First-principles data

* c-boron phosphide, substitutional Cu on the B site: r²SCAN (remark: the spin is unsure) number of unpaired electrons (q = +1) 1, number of unpaired electrons (q = 0) 0.0, number of unpaired electrons (q = -1) 1, number of unpaired electrons (q = -2) 0.0, Cu site-projected magnetic moment inside the PAW augmentation sphere, defect charge +1 0.20 Bohr magnetons
* HfSiO4 in I41/amd, Y on Si's site: r²SCAN number of unpaired electrons (q = +3) 0.0, number of unpaired electrons (q = +2) 1, number of unpaired electrons (q = +1) 0.0, number of unpaired electrons (q = 0) 1, number of unpaired electrons (q = -1) 0.0
* ζ-niobium pentoxide, interstitial Li: r²SCAN (remark: a lower state may be missing) number of unpaired electrons (q = +1) 0.0, number of unpaired electrons (q = 0) 1
* cubic aluminum phosphide, substitutional Mo on the Al site: r²SCAN (remark: the spin is unsure) number of unpaired electrons (q = +1) 2, Mo site-projected magnetic moment inside the PAW augmentation sphere, defect charge +1 1.63 Bohr magnetons
* ferroelectric orthorhombic zirconia, interstitial Ar: r²SCAN (remark: the spin is unsure; a lower state may be missing) number of unpaired electrons (q = +4) 0.0, number of unpaired electrons (q = 0) 0.0, number of unpaired electrons (q = -1) 1, Ar site-projected magnetic moment inside the PAW augmentation sphere, defect charge -1 0.00 Bohr magnetons
* α-silicon nitride, substitutional Be on the Si site, at the 6c position, 4 × N at ⟨d⟩ = 1.73 Å: r²SCAN (remark: the spin is unsure) number of unpaired electrons (q = 0) 2, number of unpaired electrons (q = -1) 1, number of unpaired electrons (q = -2) 0.0, Be site-projected magnetic moment inside the PAW augmentation sphere, defect charge 0 -0.02 Bohr magnetons, Be site-projected magnetic moment inside the PAW augmentation sphere, defect charge -1 -0.01 Bohr magnetons
* molybdenite (molybdenum disulfide) in P6$_3$/mmc, interstitial Ni: r2SCAN+rVV10 (remark: a lower state may be missing) number of unpaired electrons (q = +1) 1, number of unpaired electrons (q = 0) 0.0, Ni site-projected magnetic moment inside the PAW augmentation sphere, defect charge +1 0.36 Bohr magnetons
* magnesium aluminate spinel in Fd$\bar{3}$m, substitutional In on the Mg site: r²SCAN number of unpaired electrons (q = +1) 0.0, number of unpaired electrons (q = 0) 1, number of unpaired electrons (q = -1) 0.0, In site-projected magnetic moment inside the PAW augmentation sphere, defect charge 0 0.28 Bohr magnetons
* tetragonal tin monoxide, substitutional Mn on the Sn site: r2SCAN+rVV10 number of unpaired electrons (q = 0) 5, Mn site-projected magnetic moment inside the PAW augmentation sphere, defect charge 0 4.44 Bohr magnetons
* tetragonal zirconium silicate (ZrSiO$_4$) in I4$_1$/amd, interstitial K: r²SCAN (remark: a lower state may be missing) number of unpaired electrons (q = +1) 0.0, number of unpaired electrons (q = 0) 1, K site-projected magnetic moment inside the PAW augmentation sphere, defect charge 0 0.12 Bohr magnetons
* rutile tin dioxide, substitutional Sr on the Sn site: r²SCAN number of unpaired electrons (q = 0) 0.0, number of unpaired electrons (q = -1) 1, number of unpaired electrons (q = -2) 0.0
* cubic In$_4$AsP$_3$ in P$\bar{4}$3m, interstitial Cr, alloy with an ordered atomic arrangement: r2SCAN+rVV10 (remark: a lower state may be missing) number of unpaired electrons (q = +2) 4, number of unpaired electrons (q = +1) 5, Cr site-projected magnetic moment inside the PAW augmentation sphere, defect charge +2 3.28 Bohr magnetons, Cr site-projected magnetic moment inside the PAW augmentation sphere, defect charge +1 3.62 Bohr magnetons
* InAl7N8 in Cm, Cr on Al's site, an ordered alloy, on the 4b site with 4 N neighbours at a mean 1.89 Å: r²SCAN number of unpaired electrons (q = +3) 0.0, number of unpaired electrons (q = +2) 1, number of unpaired electrons (q = +1) 2, number of unpaired electrons (q = 0) 3, number of unpaired electrons (q = -1) 4, Cr site-projected magnetic moment inside the PAW augmentation sphere, defect charge +2 1.05 Bohr magnetons
* monoclinic Al$_7$BN$_8$ in Cm, substitutional Ge on the Al site, alloy with ordered site occupancy, 4b crystallographic site with 4 adjacent nitrogen atoms, 1.88 Å away on average: r²SCAN (remark: a lower state may be missing) number of unpaired electrons (q = +1) 0.0, number of unpaired electrons (q = -1) 0.0
* cubic yttrium oxide, substitutional Mn on the Y site, Wyckoff 8a site, 6-fold coordinated by O, mean neighbour distance 2.28 Å: r²SCAN number of unpaired electrons (q = +1) 3, number of unpaired electrons (q = 0) 4, number of unpaired electrons (q = -1) 5, Mn site-projected magnetic moment inside the PAW augmentation sphere, defect charge +1 3.00 Bohr magnetons, Mn site-projected magnetic moment inside the PAW augmentation sphere, defect charge 0 3.80 Bohr magnetons, Mn site-projected magnetic moment inside the PAW augmentation sphere, defect charge -1 4.55 Bohr magnetons
* wurtzite CdS in P63mc, interstitial Zn: r2SCAN+rVV10 (remark: a lower state may be missing) number of unpaired electrons (q = +2) 0.0, number of unpaired electrons (q = +1) 1, number of unpaired electrons (q = 0) 0.0
* monoclinic arsenic triselenide (As$_2$Se$_3$) in C2/m, interstitial Ti: r2SCAN+rVV10 (remark: the spin is unsure; a lower state may be missing) number of unpaired electrons (q = -2) 0.0
* orthorhombic silicon carbodiimide nitride (Si$_2$CN$_4$) in Aea2, interstitial F: r²SCAN (remark: the spin is unsure; a lower state may be missing) number of unpaired electrons (q = -1) 0.0
* tungstenite (tungsten disulfide) in P6$_3$/mmc, interstitial H: r2SCAN+rVV10 number of unpaired electrons (q = +1) 0.0, number of unpaired electrons (q = 0) 1, number of unpaired electrons (q = -1) 0.0, H site-projected magnetic moment inside the PAW augmentation sphere, defect charge 0 0.09 Bohr magnetons
* wurtzite aluminum nitride in P6$_3$mc, substitutional B on the N site: r²SCAN (remark: the spin is unsure) number of unpaired electrons (q = -2) 0.0
* α-Al2O3 in R-3c, Co on Al's site: r²SCAN number of unpaired electrons (q = +2) 2, number of unpaired electrons (q = +1) 1, number of unpaired electrons (q = 0) 0.0, number of unpaired electrons (q = -1) 3, number of unpaired electrons (q = -2) 2, Co site-projected magnetic moment inside the PAW augmentation sphere, defect charge +2 1.25 Bohr magnetons
* cubic calcium fluoride (CaF$_2$) in Fm$\bar{3}$m, substitutional Y on the Ca site: r²SCAN number of unpaired electrons (q = +1) 0.0, number of unpaired electrons (q = 0) 1
* zincblende gallium antimonide in F$\bar{4}$3m, substitutional C on the Ga site: r2SCAN+rVV10 number of unpaired electrons (q = -1) 0.0
* alpha-beryllium oxide, substitutional N on the O site: r²SCAN (remark: the spin is unsure) number of unpaired electrons (q = +4) 1, number of unpaired electrons (q = +3) 2, number of unpaired electrons (q = +2) 1, number of unpaired electrons (q = +1) 2, number of unpaired electrons (q = 0) 1, number of unpaired electrons (q = -1) 0.0
* CuAu-ordered GaAlAs2 in P-4m2, Sn on As's site, an ordered alloy: r²SCAN number of unpaired electrons (q = 0) 1, number of unpaired electrons (q = -1) 0.0
* trigonal tellurium, C substitutional: r2SCAN+rVV10 number of unpaired electrons (q = 0) 0.0, number of unpaired electrons (q = -1) 1, number of unpaired electrons (q = -2) 0.0, C site-projected magnetic moment inside the PAW augmentation sphere, defect charge -1 0.14 Bohr magnetons
* anatase (titanium dioxide), interstitial F: r²SCAN (remark: the spin is unsure; a lower state may be missing) number of unpaired electrons (q = -1) 0.0
* α-As2Te3 in C2/m, Si on As's site, on the 4i site with 6 Te neighbours at a mean 2.87 Å: r2SCAN+rVV10 number of unpaired electrons (q = +1) 0.0, number of unpaired electrons (q = 0) 1, number of unpaired electrons (q = -1) 0.0, Si site-projected magnetic moment inside the PAW augmentation sphere, defect charge 0 0.10 Bohr magnetons
* ferroelectric orthorhombic hafnium oxide, substitutional Mo on the Hf site: r²SCAN (remark: the spin is unsure) number of unpaired electrons (q = -4) 0.0, Mo site-projected magnetic moment inside the PAW augmentation sphere, defect charge +1 0.86 Bohr magnetons, Mo site-projected magnetic moment inside the PAW augmentation sphere, defect charge 0 1.70 Bohr magnetons, Mo site-projected magnetic moment inside the PAW augmentation sphere, defect charge -1 2.52 Bohr magnetons, Mo site-projected magnetic moment inside the PAW augmentation sphere, defect charge -2 1.82 Bohr magnetons, Mo site-projected magnetic moment inside the PAW augmentation sphere, defect charge -3 0.98 Bohr magnetons
* tetragonal Al$_2$SbAs in P$\bar{4}$m2, interstitial Mg, alloy with an ordered atomic arrangement: r2SCAN+rVV10 (remark: a lower state may be missing) number of unpaired electrons (q = +2) 0.0, number of unpaired electrons (q = +1) 1, Mg site-projected magnetic moment inside the PAW augmentation sphere, defect charge +1 0.05 Bohr magnetons
* tetragonal barium titanate, substitutional Ru on the Ti site: r²SCAN (remark: the perfect host is probably unstable at 0 K; the spin is unsure) number of unpaired electrons (q = +4) 0.0, number of unpaired electrons (q = +3) 1, number of unpaired electrons (q = +2) 2, number of unpaired electrons (q = +1) 3, number of unpaired electrons (q = 0) 2, number of unpaired electrons (q = -1) 1
* 4H-SiC in P63mc, Co on C's site, on the 2a site with 4 Si neighbours at a mean 1.89 Å: r²SCAN number of unpaired electrons (q = +2) 1, number of unpaired electrons (q = +1) 0.0, number of unpaired electrons (q = 0) 1, number of unpaired electrons (q = -1) 0.0, Co site-projected magnetic moment inside the PAW augmentation sphere, defect charge +2 0.92 Bohr magnetons, Co site-projected magnetic moment inside the PAW augmentation sphere, defect charge 0 0.03 Bohr magnetons